scalar-relativistic MP2 run on an isolated pair of neutral Na and Cr atoms, lowest electronic state found, head-on collision, by centre-of-mass energy (remark: not checked against measurements; less sure, as one determinant describes the pair poorly) finished: distance of closest approach (at 1 eV) = 2.023 Å
r2SCAN-D4//rev-vdW-DF2 run on solid Sn(Me)Cl3, molecular crystal, space group Pna21 (remark: the same calculation in rev-vdW-DF2 missed its lab check on differences between like compounds) finished: static sublimation energy (no vibrations) = 67.5 kJ/mol, sublimation enthalpy at 298 K = 62.1 kJ/mol, D4 dispersion part of the static sublimation energy = 31.6 kJ/mol